With r2SCAN+SOC, we obtain for the (100) surface plane of tetragonal TaHfSi [P4/nmm] (9.5 Å thick film) a calculated bandgap energy of 0.00 eV.
Calculations on monoclinic Ga4Ag2Sc3 [C2/m] with SevenNet-l3i5 (machine-learned potential) yield a volume of 18.6 Å³ per atom.
With SevenNet-l3i5 (machine-learned potential), we obtain for Zr2TiO4 [Fmmm] a volume of 12.2 Å³ per atom.
With DFT (r2SCAN), we obtain for O(i)^× in orthorhombic dinickel boride [Pnma] (24-atom host supercell) an average DOS within approximately ±0.4 eV of the Fermi level of 0.466 states/eV per atom.
Calculations on As(S) (site 2 of 6) in trigonal SnMo3S6Se2 [P3m1] (site fraction 1/18) with PET-OMAD-S (machine-learned potential) (remark: doubtful: it includes the strain energy of another functional's geometry) yield a substitutional energy of 1.46 eV.
With hybrid DFT (HSE06), we obtain for S(Se)^× in orthorhombic ZnCd3S3Se [Amm2] (32-atom host supercell) a calculated largest eigenvalue gap in the neighborhood of the Fermi level of 1.905 eV and a calculated highest occupied to lowest unoccupied eigenvalue gap of 1.905 eV.
With DFT-LDA, we obtain for the (010) surface plane of monoclinic Al2In3NP4 [Cm] (3.9 Å thick film) an EA of 3.81 eV.
Calculations on O(C) (site 2 of 4) in monoclinic Ti5NbC6 [P2/m] (site fraction 1/24) with WC (remark: doubtful: it includes the strain energy of another functional's geometry) yield a substitutional energy of -4.21 eV.
With hybrid DFT (HSE06), we obtain for triclinic FeGe5N6O3 [P1] (close dopant pair) a cell parameter a of 7.525 angstrom, a b-axis length of 7.587 angstrom, a unit-cell edge length c of 7.805 angstrom and a shortest Fe–Fe distance of 3.140 angstrom.
Calculations on Mg(Ti) (site 2 of 2) in orthorhombic Ti3Ta5C8 [C222] (site fraction 1/6) with r2SCAN+D3(BJ)-ATM+SOC (remark: doubtful: it includes the strain energy of another functional's geometry) yield a substitutional energy of 2.77 eV.
With hybrid DFT (HSE06), we obtain for the (11-20) surface plane of rhombohedral Cu2Ru3TaTi4 [R3m] (4.3 Å thick film) an average DOS within approximately ±0.2 eV of the Fermi level of 0.765 states/eV per atom.
With DFT (r2SCAN), we obtain for the (11-20) surface of SrPdSb [P-6m2] (11.3 Å film) an average DOS within approximately ±0.2 eV of the Fermi level of 0.589 states/eV per atom.
With optPBE-vdW, we obtain for the (100) surface of SrMgGe [Pnma] (7.8 Å film) a work function Φ of 3.51 eV.
With DFT-LDA, we obtain for V(In)^× (site 1 of 3) in orthorhombic BiIn5Mg2 [Pbam] (32-atom host supercell) an average DOS within approximately ±0.4 eV of the Fermi level of 0.452 states/eV per atom.
With vdW-DF-cx, we obtain for SrAg3Ga2 [P-1] an average DOS within approximately ±0.4 eV of the Fermi level of 0.435 states/eV per atom.
With DFT (PBEsol), we obtain for Rh(Ir) in hexagonal Ir3UB2 [P6/mmm] (site fraction 1/18) an average DOS within approximately ±0.4 eV of the Fermi level of 1.101 states/eV per atom, a spin polarisation near the Fermi level of 64.32 %, a net spin magnetization integrated over the cell of 12.06 Bohr magnetons and a largest on-site spin moment of 1.869 Bohr magnetons.